First-principles data

With DFT-r2SCAN, we obtain for a (100) slab of La₃SiN₄F (#62) (outermost layer NF, subsurface 2 La) an outer atoms move out from slab middle (N) of -0.14 Å and an outer atoms move out from slab middle (F) of -0.12 Å. With DFT-r2SCAN, we obtain for a (110) slab of L12 ScGa₃ (outermost layer a half-occupied layer of Ga, subsurface ScGa) a work function of 4.14 eV. With DFT-r2SCAN, we obtain for a (101̄2) slab of strontium hexaaluminate (#194) (outermost layer a half-occupied layer of Al, subsurface AlO, from the bulk band edges) an ionization potential of 6.38 eV. With DFT-HSE06, we obtain for a (100) slab of ZnAl₄O₇ (#15) (outermost layer a half-occupied layer of ZnO, subsurface AlO₂, from the bulk band edges) an ionization potential of 8.38 eV. Calculations on the point defect Va(Se) in Mo₂SeS₃ (#156) (in the growth that favours it most) with r²SCAN+rVV10 with HSE06 band edges yield a formation energy with Fermi level at valence band top (charge 0) of 1.48 eV, a formation energy with Fermi level at valence band top (charge -1) of 2.52 eV and a formation energy with Fermi level at valence band top (charge -2) of 4.02 eV. Calculations on the neutral point defect Va(O) in β-zinc molybdate (site 4g at 0.28 0.39 0.06, O-rich) with DFT-r2SCAN yield a formation energy of 4.40 eV. Calculations on the point defect In(Al) in InAlO₃ (#194) (in the growth that favours it most) with r²SCAN with HSE06 band edges yield a formation energy with Fermi level in mid gap of 0.48 eV. Calculations on a nearest-neighbor C(Si)–Clᵢ pair in diamond cubic silicon with DFT-HSE06 (remark: the host may rearrange around C_Si–Cl_i(0)) yield a binding energy (positive if they attract) (C_Si(0) + Cl_i(0) → C_Si–Cl_i(0)) of 0.53 eV. With DFT-HSE06, we obtain for the point defect Er(Zn) in Mg₂ZnSe₂S (#36) (remark: further charges may be stable; 4f levels left out) a transition level above valence band (+1/0) of 3.48 eV and a transition level below conduction band (+1/0) of 0.05 eV. With DFT-r2SCAN, we obtain for a (001) slab of Ho₂CdGe₂ (#127) (outermost layer 2 Ho, subsurface CdGe₂ and, on the other side, outermost layer CdGe₂, subsurface 2 Ho) a mean surface energy of 1.74 J/m² and a mean tensile surface stress averaged over directions of 0.0 N/m. Calculations on the (10-11) surface of Nb3VSn2C2 (P3m1) (ending in Sn over Nb and C and, on the other side, ending in Nb over C) with DFT-r2SCAN yield a mean surface energy of 1.76 J/m² and a mean tensile surface stress averaged over directions of 2.5 N/m. With r²SCAN with HSE06 band edges, we obtain for the point defect In(Cd) in CdZnS₂ (#26) (in the growth that favours it most) (remark: further charges may be stable) a formation energy with Fermi level in mid gap of -0.30 eV. Calculations on the (010) surface of C2H2AgClN2S2 (P212121) (ending in H (out of NH) over Cl, S, AgC, N (out of NH) and C, from the bulk band edges) with DFT-HSE06 yield an electron affinity of 2.73 eV. With r²SCAN+rVV10, we obtain for a (101) slab of CdIn₂SnAs₄ (#121) (outermost layer a half-occupied layer of Cd, subsurface As) an outer atoms move out from slab middle (Cd) of -0.95 Å. Calculations on Ta2S3 (P6322) with DFT-r2SCAN yield a net magnetic moment of 0.00 μB per atom. Calculations on a random alloy of Mg0.875Cu0.125O (Fm-3m) with DFT-r2SCAN yield a mixing energy of 10.0 meV/atom, an interaction parameter of 0.183 eV per shared site, a net spin moment of 0.00 μB/atom, a density of 4.03 g/cm³ and a volume above Vegard's law of 0.3 %.